Computed values

* Ge2N2O (space group Imm2), (110) surface, 8.8 Å film: HSE06@PBE calculated band-gap energy 2.9 eV
* ordered InP0.5As0.5 (space group Pmn21): r²SCAN calculated band-gap energy 0.5 eV